First-principles data

[PBEsol] ordered HfSe0.25S0.75Te, 2D sheet (remark: doubtful: it includes the strain energy of another functional's geometry): ΔE_mix vs. isostructural 2D HfSeTe and 2D HfSTe = 0.176 meV per atom
[WC] ordered HfSe0.5S0.5Te, 2D sheet (remark: doubtful: it includes the strain energy of another functional's geometry): ΔE_mix vs. isostructural 2D HfSeTe and 2D HfSTe = -0.786 meV per atom